Computed values

[BEEF-vdW] Ag2CuSnS4 [Fmm2]: mean atomic volume = 23.3 Å3/atom
[HISS] Sn2Ir4Cu3 [P-3m1]: density of states N(E) averaged over approximately E_F ± 0.2 eV = 0.380 states/eV per atom
[DFT (PBEsol)] ordered In0.2Al0.8Sb [I-4]: bulk modulus = 52 GPa
[r2SCAN meta-GGA] HfZr5AuSn [Pmm2]: density = 9.214 g/cm³, average nearest-neighbor distance = 2.813 Å, a-axis lattice constant = 5.539 Å, b lattice parameter = 5.552 Å, lattice parameter c = 5.569 Å, mean nearest-neighbour (NN) distance of zirconium for a coordination number of 14 = 3.228 Å
[HSE06 hybrid DFT] NaRb2AsCl6 [Fm-3m]: computed minimum direct energy gap = 4.155 eV, median optical excitation energy = 9.370 eV
[WC] ordered InP0.75Sb0.25 [Amm2]: computed VBM–CBM gap = 0.00 eV
[EAM (force field)] TaAu [P4/mmm] (remark: doubtful: it relaxed to a cell whose proportions differ from the given one's by over 8%): mean atomic volume = 17.9 Å3/atom
[DFT (PBEsol)] ordered PbS0.4Te0.6 [C2/m] (remark: doubtful: it relaxed to a cell whose proportions differ from the given one's by over 8%): bulk modulus = 50 GPa
[HSE06 hybrid DFT] Ta2NbPd [P4/mmm]: mean atomic volume = 17.0 Å3/atom
[PET-OMAD-S (machine-learned potential)] In3CuAs2Se2 [P-4m2] (remark: without LO-TO splitting): highest phonon wavenumber at q = 0 (without LO–TO splitting) = 221 cm⁻¹
[PET-OMAD-S (machine-learned potential)] Pb3SnMo4O16 [R3]: mean atomic volume = 16.3 Å3/atom
[GAM] V3Ta2 [Fmmm]: density of states N(E) averaged over approximately E_F ± 0.2 eV = 1.578 states/eV per atom
[r2SCAN meta-GGA] BiSn2Ga2Zn2Sb5 [C2]: density = 5.870 g/cm³, average nearest-neighbor distance = 2.691 Å, a-axis lattice constant = 6.317 Å, b lattice parameter = 18.79 Å, lattice parameter c = 6.318 Å, angle β between the conventional lattice vectors a and c = 90.36 °
[r2SCAN+D3(BJ)] LiRbTeI6 [P312]: electron band mass = 1.29 m0
[DFT (PBEsol)] LuSi2TaO8 [I-4] (remark: without LO-TO splitting): highest phonon wavenumber at q = 0 (without LO–TO splitting) = 868 cm⁻¹
[r2SCAN meta-GGA] Sc6Pd3Li2Ag [Immm]: density = 5.290 g/cm³, average nearest-neighbor distance = 2.860 Å, a-axis lattice constant = 4.690 Å, b lattice parameter = 6.713 Å, lattice parameter c = 14.17 Å, mean nearest-neighbour (NN) distance of silver for a coordination number of 8 = 2.887 Å